Computed values

[PW6B95-D3(BJ)//ωB97X-D3(BJ)] gas-phase silylation reaction Ti(CH₃)Cl₃ + Si₂H₆ → Ti(SiH₃)(CH₃)Cl₂ + SiH₃Cl (remark: not checked against measurements): enthalpy of reaction at 298 K = 95.2 kJ/mol
[r2SCAN-D4//ωB97X-D3(BJ)] the gas-phase ligand exchange WF6 + SiH2I2 → WF5I + SiH2FI (remark: not checked against measurements): enthalpy of reaction at 298 K = 2.9 kJ/mol
[r2SCAN-D4//ωB97X-D3(BJ)] gas-phase reaction of IrCl₃ with H₂ giving the oxidative-addition product IrH₂Cl₃ (remark: the same calculation in ωB97M-V missed its lab check on transition metals' reaction enthalpies; a species has a lower, rearranged form; strong spin-orbit coupling is left out): enthalpy of reaction at 298 K = -55.1 kJ/mol
[ωB97M-V//ωB97X-D3(BJ)] the gas-phase reaction Al(CH3CH(CH3)O)(CH3)2 + Si(OCH3)(OSiH3)3 → Al(CH3CH(CH3)O)(CH3O)(CH3) + Si(CH3)(OSiH3)3, second reactant: a molecular model of a methoxy group; surface modeled: silica (remark: not checked against measurements): enthalpy of reaction at 298 K = -26.7 kJ/mol, reaction Gibbs energy ΔrG at 100 °C and 1 bar = -14.2 kJ/mol, reaction Gibbs energy ΔrG at 200 °C and 1 bar = -11.8 kJ/mol, reaction Gibbs energy ΔrG at 300 °C and 1 bar = -9.6 kJ/mol, reaction Gibbs energy ΔrG at 400 °C and 1 bar = -7.5 kJ/mol
[PBE0-D3(BJ)] the gas-phase reaction Al(NMe2)3 + HF → AlF(NMe2)2 + HNMe2 (remark: not checked against measurements): reaction enthalpy at 298 K = -97.3 kJ/mol, entropy change of the reaction at 298 K and 1 bar = 44 J/(mol K)
[PW6B95-D3(BJ)//ωB97X-D3(BJ)] gas-phase ligand exchange MoO2Cl2 + Al(N(CH3)2)3 → MoO2(N(CH3)2)Cl + Al(N(CH3)2)2Cl (remark: not checked against measurements): enthalpy of reaction at 298 K = -71.6 kJ/mol
[PBE0-D3(BJ)//ωB97X-D3(BJ)] WF₆ + TiCl₄ → WClF₅ + TiCl₃F (gas-phase ligand exchange) (remark: not checked against measurements): enthalpy of reaction at 298 K = 12.9 kJ/mol
[r2SCAN-D4//PBE0-D3(BJ)] gas-phase reaction HfF3 → HfF2 + F (remark: not checked against measurements): reaction enthalpy at 298 K = 673.1 kJ/mol
[r2SCAN-D4//PBE0-D3(BJ)] the gas-phase reaction Hf(NEt2)4 + H2S → Hf(NEt2)3(SH) + HNEt2 (remark: not checked against measurements): reaction enthalpy at 298 K = -51.9 kJ/mol
[CCSD(T)//PBE0-D3(BJ)] gas-phase reaction Zn(C2H5)Br → ZnHBr + C2H4 (remark: not checked against measurements): reaction enthalpy at 298 K = 114.0 kJ/mol
[PBE0-D3(BJ)] gas-phase reaction Al(N(CH3)2)2(MeCp) → AlH(N(CH3)2)(MeCp) + CH3NCH2 (remark: not checked against measurements): reaction enthalpy at 298 K = 152.6 kJ/mol, ΔrS(298 K, 1 bar) = 171 J/(mol K)
[r2SCAN-D4//ωB97X-D3(BJ)] gas-phase reaction MoH2Cp2 + Si(OH)(NH2)3 → MoH2(OSi(NH2)3)Cp + CpH, second reactant: a molecular model of a silanol on nitride; surface modeled: silicon nitride (remark: not checked against measurements): enthalpy of reaction at 298 K = 121.7 kJ/mol
[PBE0-D3(BJ)//ωB97X-D3(BJ)] TiI₄ + Al(C₂H₅)₃ → Ti(C₂H₅)I₃ + Al(C₂H₅)₂I (gas-phase ligand exchange) (remark: not checked against measurements): enthalpy of reaction at 298 K = -22.5 kJ/mol
[optB88-vdW//PBE0-D3(BJ)] gas-phase reaction Al(CH3)BrCl → Al(CH3)Cl + Br (remark: not checked against measurements): reaction enthalpy at 298 K = 405.8 kJ/mol
[CCSD(T)//PBE0-D3(BJ)] gas-phase reaction Be(NEtMe)2 → Be(NHMe)(NEtMe) + C2H4 (remark: not checked against measurements): reaction enthalpy at 298 K = 78.4 kJ/mol
[r2SCAN-D4//PBE0-D3(BJ)] gas-phase reaction CH2CHOH → CH2CHO + H (remark: not checked against measurements): reaction enthalpy at 298 K = 333.9 kJ/mol